HSE06 predicts that Au3AgC4N4S4 (space group P1) has a mixing enthalpy with respect to C2/c AgCNS and C2/c AuCNS of 0.190 meV atom⁻¹. HSEsol predicts that AuAgC2N2S2 (space group Cc) (remark: doubtful: it includes the strain energy of another functional's geometry) has a mixing enthalpy with respect to C2/c AgCNS and C2/c AuCNS of 2.721 meV atom⁻¹.